Ti at the fcc Al Σ13 (510)[001] symmetric tilt boundary, Al substitutional site, 3.0 Å off the boundary plane, 1 solute/1.22 nm² / r2SCAN (remark: this method missed its lab check; may depend on the cell's size) / segregation energy from a substitutional site in bulk Al (negative if bound): -0.03 eV